Calculated properties

At the DFT (PBEsol) level, CdCoO3 in P4/mmm, no. 123 (at 4 GPa) shows a total magnetic moment per atom of 0.47 μ_B/atom.
According to DFT (PBE), Sr2TiCrO6 in P4/mmm, no. 123 has a total magnetic moment per atom of 0.20 μ_B/atom.
According to WC, Zr2FeB2 in P4/mbm (+1.2% shear strain between [001] and [100]) has a total magnetic moment per atom of 0.05 μ_B/atom.
According to DFT (PBEsol), HoRu2Ge2 in I4/mmm has a total magnetic moment per atom of 0.74 μ_B/atom.
According to r2SCAN meta-GGA, Cu5Co3 in P-6m2, no. 187 has a total magnetic moment per atom of 0.71 μ_B/atom.
At the PBE+D3(BJ) level, FeNbS4 in P-6m2 shows a total magnetic moment per atom of 0.24 μ_B/atom.
Experiment gives CoPd (phase not stated) at ambient pressure a saturation moment per atom of 1.16 μB. At the LDA (VWN) level, CoPd in R-3m, no. 166 (at 3 GPa) shows a total magnetic moment per atom of 1.06 μ_B/atom.
Measurements on unstrained Pd3Fe (Cu3Au type, Pm-3m) find a saturation moment per atom of 1.06 μB (300 K). According to DFT-LDA, Pd3Fe in C2/m (on the lattice of Ni3Fe) has a total magnetic moment per atom of 0.87 μ_B/atom.
At the PBE+U level, Mn2FeV2O8 in Cmce, no. 64 shows a total magnetic moment per atom of 0.00 μ_B/atom.
At the PW91 level, VNbO4 in P-42_1m, no. 113 shows a total magnetic moment per atom of 0.33 μ_B/atom.
At the DFT-LDA level, LiVNBr in P-6m2, no. 187 (at 2 GPa) shows a total magnetic moment per atom of 0.09 μ_B/atom.
At the DFT-LDA level, Mn6ZnGeC2 in P4/mmm, no. 123 shows a total magnetic moment per atom of 0.70 μ_B/atom.
According to WC, C14 TiFe2 (+3% uniaxial strain along [11-20]) has a total magnetic moment per atom of 0.42 μ_B/atom.
According to SCAN, Sr2RuTaO6 in P4/mmm (+0.8% biaxial strain in the (001) plane) has a total magnetic moment per atom of 0.10 μ_B/atom.
According to DFT (PBE), PbRuO3Se in Amm2 has a total magnetic moment per atom of 0.21 μ_B/atom.
At the DFT (PBE) level, FeMn2Pt in Pmmm (on the lattice of FePd2Pt) shows a total magnetic moment per atom of 2.41 μ_B/atom.
When LaFeO3 (orthorhombic perovskite, Pnma) is measured, the saturation moment per atom is 0.0088 μB (single crystal, in a saturating field, weak ferromagnetic moment of canted antiferromagnet). At the WC level, cubic LaFeO3 in Pm-3m (remark: doubtful) shows a total magnetic moment per atom of 0.61 μ_B/atom.
At the r2SCAN meta-GGA level, TiCoNiAl in P4mm shows a total magnetic moment per atom of 0.32 μ_B/atom.
According to DFT (PBE), Mn2HgSi in Pmmm, no. 47 (on the lattice of Mn2HgGe) has a total magnetic moment per atom of 1.39 μ_B/atom.
According to DFT (PBE), a two-dimensional (2D) nanosheet of CoC2N2S2 (+6% uniaxial strain in its plane, at right angles to a shortest lattice vector) has a total magnetic moment per atom of 0.14 μ_B/atom.
At the DFT (PBE) level, PtFeNi2 in Pmmm, no. 47 (remark: not the ground state) shows a total magnetic moment per atom of 0.00 μ_B/atom.
According to SCAN, TiNbO4 in I-4m2, no. 119 has a total magnetic moment per atom of 0.12 μ_B/atom.
At the rSCAN level, L12 VPd3 (remark: not the ground state) shows a total magnetic moment per atom of 0.35 μ_B/atom.
At the r2SCAN meta-GGA level, MnI2O7 in Cmcm, no. 63 shows a total magnetic moment per atom of 0.30 μ_B/atom.
At the DFT (PBEsol) level, TaNb3Co8 in P3m1, no. 156 (spins alternating (11-20) planes) (remark: doubtful) shows a total magnetic moment per atom of 0.19 μ_B/atom.
According to r2SCAN meta-GGA, AgPdVF6 in P31c, no. 159 has a total magnetic moment per atom of 0.00 μ_B/atom.
At the r2SCAN meta-GGA level, RbFeF4 in Pmmn, no. 59 shows a total magnetic moment per atom of 0.00 μ_B/atom.
According to DFT-LDA, NaFeH4 in Cmmm, no. 65 has a total magnetic moment per atom of 0.29 μ_B/atom.
At the DFT (PBEsol) level, ZrVH4 in R-3m shows a total magnetic moment per atom of 0.00 μ_B/atom.
At the SCAN level, RhCu in P-6m2, no. 187 (remark: doubtful) shows a total magnetic moment per atom of 0.24 μ_B/atom.
According to DFT-LDA, V3InN4 in Pm-3m, no. 221 (remark: not the ground state) has a total magnetic moment per atom of 0.33 μ_B/atom.
At the r2SCAN meta-GGA level, Co3Ni4Cu3 in P3m1 (-2% biaxial strain in the (0001) plane) shows a total magnetic moment per atom of 0.80 μ_B/atom.